DFT results

Within optB88-vdW on rev-vdW-DF2 geometries, an ordered monolayer of the alkyne C8H6 (R-C≡CH → RCC* + ½ H2, R = phenyl) on clean Cu(100) (areal density 4.51 nm⁻², 2-molecule supercell) (remark: not checked against measurements; noisy by about 0.05 eV) is found to have a bare-substrate work function of 4.83 eV.